First-principles data

Task: estimate the GGA-PBEsol result for randomly distributed P_Al substitutional defects in CuAl2 (I4/mcm) (Al-site fraction 18%, overall site fraction 11.9/100) (remark: many defects may have changed form on relaxing; not fully relaxed).
Answer: Fermi-level DOS per atom 0.29 states/(eV atom)

Task: estimate the HSE06 ΔSCF on r2SCAN geometries result for titanium at the silicon position neighboring a fluorine interstitial defect in 4H-SiC (P63mc) (4H polytype, charge -1, on the Si site with 4 C at 1.89 to 1.90 Å, atom: Ti with 1 F at 1.92 Å and 4 C at 2.02 to 2.06 Å, part of the defect) (remark: such values missed their lab check, which had only other elements).
Answer: Ti 2p core-level binding energy shift relative to substitutional Ti on the Si site in charge state 0 -0.40 eV

Task: estimate the HSE06 on r2SCAN+rVV10 geometries result for a free-standing (100) slab of antipolar orthorhombic (Pbca) HfO2 with 6 cation layers (Miller indices referred to a 10.0 × 5.2 × 5.0 Å cell, 2 NH3 adsorbed per 26 Å² surface cell on each side) (remark: this method missed its lab check; sensitive to the arrangement of H; the k-mesh can miss a band edge).
Answer: depth of the bulk valence band maximum below the average of the two surface vacuum levels 5.30 eV

Task: estimate the rev-vdW-DF2 result for the band of the bend of OH bonded to Si (mixed with the Si-O stretch of OH bonded to Si; motion of the slab's own bonds; the lower in wavenumber of 2 such; one mode per cell) at the reacting site before the step O-SiMe3* + Si2Cl6 → O-Si(SiCl3)Cl2* + SiMe3Cl (earlier: SiMe3(NMe2) binds at O-H and loses NMe2 as HNMe2; SiCl3 = trichlorosilyl) on (101)-oriented alpha-cristobalite SiO2 with 4.9 Q3 Si-OH surface sites per nm² (supercell cross-section 1.6 nm²) (remark: such values missed their lab check in r2SCAN+rVV10).
Answer: harm. freq. 865 cm^-1